At the HSE06 level, HfTi5Ga2O2 (Amm2) shows a calculated energy band gap of 0.00 eV. According to r2SCAN, MoRh8 (I4/mmm) (-2% isotropic strain within the (001) plane) has a DOS within ~0.2 eV of EF of 0.945 states/eV per atom, an elastic strain energy of 17.08 meV atom⁻¹ and a direction-averaged in-plane stress σip (positive for tension) of -9.842 GPa.